Calculated properties

CdSnO3 (cadmium metastannate) in R32 by SevenNet-0 (machine-learned potential) => formation energy from the elements -1.4 eV per atom
AlB2-type titanium diboride in P6/mmm by LAK => formation energy from the elements -1.1 eV per atom [experimental value: formation enthalpy = -70 kcal/mol (hexagonal)]
HfZr3S8 in I-42m by GGA-PBE => formation energy from the elements -1.4 eV per atom
GaAl3O6 in Cm by DFT-LDA (remark: doubtful: it includes the strain energy of another functional's geometry) => formation energy from the elements -3.1 eV per atom